Within r²SCAN+rVV10, the reaction AsH3(g) → AsH2* + H* (dissociative adsorption) at the two atoms of one dimer (bare Ge and bare Ge) on clean Si(001)-2x1 (in-plane supercell area 2.36 nm²) is found to have a R(As-Ge) in the transition-state geometry, new bond of 2.46 Å, a R(H-Ge) in the transition-state geometry, new bond of 2.01 Å, a transition-state interatomic distance of the As–H bond broken in the reaction of 1.70 Å and a lower bound on ν_imag at the transition state of 872 1/cm.